Q: What does HSE06@PBE give for GeSn2N4 [Pm]?
A: The calculated energy band gap is 1.4 eV.

Q: What does SCAN give for MgIrP2 [R3m]?
A: The calculated energy band gap is 0.0 eV.